Calculated properties

- Au<sub>4</sub>In<sub>3</sub>Sn<sub>3</sub>Sb<sub>2</sub> [Cm], neutral Au vacancy (VAu) (next to 5 In and 3 Sb), 36-atom cell, from the pure elements: PET-OMAD-S (machine-learned potential) E<sub>form</sub> 0.86 eV
- HgVO<sub>3</sub> [P-1], two-dimensional crystal, 1 layer: rVV10 cleaving energy 0.82 J m-2
- RbCoBiCl<sub>6</sub> [P312], (11-20) slab, 13.4 Å film: r2SCAN meta-GGA electron affinity (EA) 4.63 eV
- CsNa<sub>2</sub>Bi [P-3m1], neutral Bi vacancy (VBi), 32-atom cell: TASK computed largest gap near E<sub>F</sub> 0.894 eV, computed occupied-unoccupied gap 0.000 eV
- In<sub>5</sub>PAs<sub>2</sub>Sb<sub>2</sub> [Imm2], (100) slab, 8.8 Å film: DFT-LDA (remark: doubtful: it includes the strain energy of another functional's geometry) surface energy σ 0.58 J m-2
- SrPbPt2F12 [R-3m]: DFT (PBEsol) heat of formation -2.06 eV/atom
- Pb<sub>4</sub>F<sub>7</sub>I [Cmcm], neutral I antisite on the Pb site (IPb) (8-fold site), 24-atom cell: AM05 (remark: doubtful: the cell's symmetry or starting geometry may have kept it from a lower structure) net spin magnetisation per cell 3 Bohr magnetons, max. atomic spin moment m<sub>s</sub> 1.896 Bohr magnetons
- ordered ZnS<sub>0.25</sub>Se<sub>0.75</sub> [P3m1], (11-20) slab, 3.9 Å film: HSE06 hybrid DFT IP 6.74 eV
- Pb<sub>8</sub>S<sub>3</sub>SeTe<sub>4</sub> [R-3m], neutral interstitial Li (Li<sub>i</sub>), 32-atom cell, from the pure elements: MACE-MPA-0 (machine-learned potential) E<sub>form</sub> -0.79 eV
- TaW<sub>3</sub>SSe<sub>7</sub> [Cm], neutral W vacancy (VW) (next to 2 S and 4 Se), 24-atom cell: r2SCAN+SOC (remark: doubtful: the average over energy may be far from the value at the Fermi level itself, and can even change the other way) electronic density of states near the Fermi level (within about 0.4 eV) 0.360 states/eV per atom
- Hf<sub>6</sub>PdIn<sub>2</sub> [P-62m], neutral interstitial Hf (Hf<sub>i</sub>), 27-atom cell, from the pure elements: HSE06 hybrid DFT (remark: doubtful: it includes the strain energy of another functional's geometry) E<sub>form</sub> 5.25 eV
- W<sub>3</sub>ReSSe<sub>7</sub> [P1]: r2SCAN+D3(BJ) unit cell dimension a 3.261 Å, cell length b 5.688 Å, lattice parameter c 13.45 Å
- Pd<sub>7</sub>InSb<sub>2</sub>As<sub>2</sub> [C2/m], P-for-As substitution (PAs), 1 in 8: MACE-MPA-0 (machine-learned potential) substitution energy -0.30 eV
- TlIn<sub>3</sub>ZrTe<sub>4</sub> [P-1]: r2SCAN meta-GGA (remark: doubtful: the gap is so narrow that the bands may be inverted) directional harmonic mean hole mass ⟨1/m<sub>h</sub>*⟩⁻¹ 0.469 m_e
- TaWGe [P31m], Hf-for-Ta substitution (HfTa), 1 in 9: optPBE-vdW (remark: doubtful: it includes the strain energy of another functional's geometry) substitution energy -0.69 eV
- HfNi<sub>4</sub>Al<sub>3</sub> [P4/mmm], Cd-for-Al substitution (CdAl) (site 3 of 3), 1 in 12: DFT (PBEsol) electronic density of states near the Fermi level (within about 0.4 eV) 0.543 states/eV per atom
- Mn<sub>4</sub>GaC<sub>2</sub>As [P-6m2], (11-20) slab, 4.4 Å film: HSE06 hybrid DFT (remark: doubtful) WF 4.46 eV
- Co2Ge3O8 [C2/m], (100) surface, 4.8 Å film: HISS max. atomic spin moment m<sub>s</sub> 2.561 Bohr magnetons
- Rb<sub>4</sub>Au<sub>2</sub>O [C2/m], neutral Rb vacancy (VRb) (16-fold site), 35-atom cell: r2SCAN50 (remark: doubtful) computed largest gap near E<sub>F</sub> 2.860 eV, computed occupied-unoccupied gap 2.860 eV
- Sc<sub>3</sub>InS<sub>6</sub> [R3], Sb-for-S substitution (SbS) (site 2 of 2), 1 in 24: r2SCAN+D3(BJ) net spin magnetisation per cell 1 Bohr magnetons, max. atomic spin moment m<sub>s</sub> 0.348 Bohr magnetons
- beta-SrSi<sub>2</sub> [I4<sub>1</sub>/amd]: HISS electronic density of states near the Fermi level (within about 0.4 eV) 0.233 states/eV per atom
- BaAg<sub>2</sub>SiSe<sub>2</sub>Te<sub>2</sub> [Fmm2], Br-for-Se substitution (BrSe), 1 in 8: r2SCAN+D4 (remark: doubtful) substitution energy 0.61 eV
- Sc<sub>4</sub>RhPd<sub>2</sub>Ga [R-3m], (10-10) slab, 5.3 Å film: HISS computed E<sub>g</sub> 0.00 eV
- Rb2LiSb [Cmcm]: PET-MAD-S 1.6+D3(BJ) (machine-learned potential) atomic volume 38.2 Å³ per atom
- C15 NbCr<sub>2</sub>, Sb-for-Nb substitution (SbNb), 1 in 8: HSE06 hybrid DFT electronic density of states near the Fermi level (within about 0.4 eV) 0.587 states/eV per atom
- RbPt<sub>2</sub>S<sub>3</sub> [R-3m], Co-for-Pt substitution (CoPt) (6-fold site), 1 in 8: r2SCAN meta-GGA computed largest gap near E<sub>F</sub> 0.713 eV, computed occupied-unoccupied gap 0.073 eV
- MgZn2F6 [P-31m]: DFT (PBEsol) electron band mass 0.48 m_e
- ordered Sn<sub>0.2</sub>Ge<sub>0.8</sub> [Cm]: TASK electronic density of states near the Fermi level (within about 0.4 eV) 0.014 states/eV per atom
- La7RuPt4 [Cm], Co substituting for Pt (site 4 of 4), 1 in 12: MACE-MPA-0 (machine-learned potential) substitution energy 2.30 eV
- Mn<sub>2</sub>RuC<sub>6</sub>N<sub>6</sub> [P-31m]: r2SCAN+rVV10 max. atomic spin moment m<sub>s</sub> 4.432 Bohr magnetons
- Si<sub>2</sub>CSn [Fmm2]: r2SCAN+SOC (remark: doubtful: it includes the strain energy of another functional's geometry) heat of formation 0.39 eV/atom
- Zr<sub>2</sub>MoCu [Fm-3m], vanadium-for-Mo substitution, 1 in 8: r2SCAN meta-GGA (remark: doubtful) net spin magnetisation per cell 2.461 Bohr magnetons